Simulation summary

When Ag on Si's site in CoSi2 [Fm-3m] is calculated with DFT-r2SCAN (remark: not checked against measurements), the E_sol(Ag), μ_Ag = E_bulk(Ag), μ_Si = E_bulk(Si) is 2.79 eV. When a single Pd adatom on bare TiN(100) is calculated with RPBE (remark: the same calculation in r2SCAN+rVV10 missed its lab check on metal adatoms; the program warned about an electronic state), the energy change on adsorbing an isolated atom on the surface (negative if bound) is -1.839 eV. We ran r2SCAN+rVV10 on an F atom (bonded to Si of the surface; one of 2 alike) of reacted F2 (split into 2 × F (on Si)) on dimerized Si(100) (2×1) with a monolayer of H, one on each dimer atom (coverage 0.85 per nm²) (remark: other products may be lower) and found that its interatomic distance of the F-Si bond (adsorbate to substrate) is 1.60 Å and its perpendicular height above the outermost heavy atom of the adsorbate-free substrate is 1.3 Å. We ran r2SCAN ΔSCF on a nearest-neighbor N_O–C_Al pair in corundum (Al2O3) (charge -2, atom: Al with 5 O at 1.77 to 2.06 Å and 1 N at 2.10 Å, 2.1 Å from the defect) (remark: such values missed their lab check, which had only other elements) and found that its Al 2p BE shift vs. pristine crystal is -0.66 eV, its initial-state component of the aluminum 2p XPS chemical shift, referenced to the defect-free host is -0.62 eV and its final-state contribution to the Al 2p core-level shift relative to the perfect crystal is -0.04 eV. When the reaction CCHCHC(C)O* → CHCHC* + CCO* on Rh(211) is calculated with RPBE//rev-vdW-DF2 (remark: not checked against measurements), the ΔE_r (each adsorbed species calculated separately) is -0.29 eV. We ran r2SCAN + SOC + Boltzmann transport with a constant mean free path on Li2CuSn [F-43m] (r2SCAN structure) (remark: the same calculation in r2SCAN missed its lab check) and found that its apparent carrier density 1/(e·abs(⟨R_H⟩)) at 295 K is 2.85 ×10²² cm⁻³ and its Hall mobility per nm of mean free path at 295 K is 1.94 cm2/V·s. When the reaction SiN* → N* + Si* on Ru/Si-terminated CsCl-type RuSi(110) is calculated with r2SCAN+rVV10//rev-vdW-DF2 (remark: the same calculation in rev-vdW-DF2 missed its lab check; the saddle has no imaginary mode on a rigid slab), the E_a from the adsorbed reactant is 1.29 eV. When the reaction SiH3I* → SiH3* + I* on Si-terminated TiSi(210) (axes b < c < a) is calculated with rev-vdW-DF2 (remark: this method missed its lab check; it probably has a faster way to split), the E_a from the adsorbed reactant is 0.02 eV and the E_TS − E(gas-phase reactant) is -1.78 eV. We ran ωB97M-V//ωB97X-D3(BJ) on the gas-phase dissociation Rh(thd) → Rh + thd (thd: 2,2,6,6-tetramethyl-3,5-heptanedionato) (remark: not checked against measurements; a ground state's spin is unsure; spin-contaminated; an atom's spin-orbit lowering may be too small) and found that its 0 K bond dissociation energy is 3.53 eV. When the gas-phase reaction AlH2(iBu) → AlH2 + iBu is calculated with r2SCAN-D4//PBE0-D3(BJ) (remark: not checked against measurements), the BDE at 298 K is 297.1 kJ mol⁻¹. We ran ωB97X-D3(BJ) on an intermediate of the gas-phase oxidative addition Mo(CH2CHCH2)Cp(CO) + Si2H6 → Mo(CH2CHCH2)(SiH3)2Cp(CO) (singlet, with both the old and the new bonds) and found that its entropy difference ΔS vs. free reactants (298 K, 1 bar) is -198.2 J/(mol K), its d(C–Si) of the shorter extra bond linking the two reactants is 2.53 Å, its C–Si Mayer bond order (shorter extra bond linking the reactants) is 0.17, its C···Si separation in the longer of the additional bonds joining the reactants is 2.66 Å, its bond order (Mayer) of the longer extra carbon–silicon bond joining the two reactants is 0.13 and its sum of Hirshfeld charges on the atoms of the first reactant is 0.28 e. We ran CCSD(T)//PBE0-D3(BJ) on the gas-phase reaction Si3H8 → SiH3SiH + SiH4 and found that its enthalpy of reaction at 298 K is 224.1 kJ mol⁻¹.